Simulation summary

formula & space group & case & functional & remark & result \\
\hline
MgNbO6Ta (100) surface & P-42_1m, no. 113 & 4.7 Å film & vdW-DF-cx & doubtful: it includes the strain energy of another functional's geometry & surface energy γ 1.28 J m-2 \\
zinc-blende GeSi (110) surface & - & 13.8 Å film, hydrogen-capped & HSE06@PBE & - & EA 3.28 eV \\